Simulation summary

Crystal & Symmetry & Case & Theory & Remark & Result \\
\hline
YHg3 & P63/mmc & Au substituting for Hg, 1 in 18 & r2SCAN+SOC & - & near-Fermi-level density of states (DOS, window half-width ≈ 0.4 eV) 0.482 states/eV per atom \\
Au$_{3}$Pt$_{2}$Cr$_{3}$ & Cmmm & - & r2SCAN & not the ground state & compression modulus 157 GPa \\
Nb$_{3}$Ti$_{5}$C$_{2}$N$_{6}$ & Pm & neutral Nb-site vacancy (next to 1 C and 5 N), 32-site supercell, all Δμ = 0 relative to the elemental phases & r2SCAN+SOC & doubtful: it includes the strain energy of another functional's geometry & ΔE$_{f}$ 2.2 eV \\
Mn4SnSb3 & P-6m2 & neutral Mn vacancy (next to 2 Mn and 6 Sb), 32-atom cell, from the pure elements & r2SCAN & doubtful & ΔE$_{f}$ 1.0 eV \\
HfAg$_{2}$Rb$_{2}$Te$_{4}$ & C222 & - & PBEsol & - & cell volume per atom 33 Å^3/atom \\
CuAgF$_{6}$ & R-3 & - & SevenNet-0+D3(BJ) (machine-learned potential) & - & C44 21.59 GPa; Poisson's ratio (Hill) 0.301; longitudinal wave speed c$_{L}$ in a polycrystal 2.938 km s⁻¹; polycrystalline transverse sound velocity 1.568 km s⁻¹; θ$_{D}$^el 221.9 K \\
Ru$_{2}$Zr$_{3}$Si$_{4}$ & C2/m & (010) facet, 6.0 Å thick film & PET-MAD-S 1.6 (machine-learned potential) & - & γ$_{surf}$ 2.2 J/m2 \\
In$_{3}$Pd$_{4}$MgBa$_{2}$ & P-4m2 & neutral Mg-on-Pd antisite defect (site 1 of 3), 30-site supercell, all Δμ = 0 relative to the elemental phases & HSE06 & doubtful: it includes the strain energy of another functional's geometry & ΔE$_{f}$ 1.4 eV \\